First-principles data

Q: What does DFT (PBEsol) give for Mo₄WC₅ (space group Amm2, No. 38) (+1.6% biaxial strain in the (001) plane, other dimensions held)?
A: The average distance from each atom to its closest neighbor is 2.201 angstrom, the min. W–1NN distance is 2.196 angstrom and the distance from W to its farthest first-shell neighbor is 2.205 angstrom.

Task: estimate the optB86b-vdW+U result for Co₃MnLi₄O₈ (space group R3̄m, No. 166) (remark: doubtful: the run may have ended in a false, metastable or unconverged electronic or spin state).
Answer: highest spin magnetic moment among all atomic sites 3.159 Bohr magnetons

Task: estimate the DFT (r2SCAN) result for BaGe (space group Cmcm, No. 63) (remark: doubtful: it includes the strain energy of another functional's geometry).
Answer: E_f -0.70 eV/atom

Task: estimate the DFT (PBEsol) result for an ultrathin sheet of Ni₂PClBr₂ (+3% uniaxial strain in its plane, at right angles to a shortest lattice vector).
Answer: density of states within about 0.2 eV of the Fermi energy 0.416 states/eV per atom, near-EF spin polarization 7.31 %, highest spin magnetic moment among all atomic sites 0.754 Bohr magnetons and 2D uniaxial stress σ (positive in tension) 1.540 N/m

Task: estimate the DFT-LDA result for PdCo₃Fe₄ (space group Cmmm, No. 65) (on the lattice of Fe4Co3Ni).
Answer: net spin moment 2.06 μ_B/atom

Task: estimate the SevenNet-0 (machine-learned potential) result for ZnIn₂Ge (space group Cmcm, No. 63) (remark: doubtful: it relaxed to a cell whose proportions differ from the given one's by over 8%).
Answer: softest optical mode frequency at q = 0 (negative if unstable) -32.50 cm^-1

Task: estimate the PET-OMat-S (machine-learned potential) result for Mo₃Ta₂HfC₆ (space group Pm, No. 6).
Answer: cell volume per atom 11.0 Å3/atom

Task: estimate the RPBE result for Hf₅CN₄ (space group R3̄m, No. 166).
Answer: cell volume per atom 12.2 Å3/atom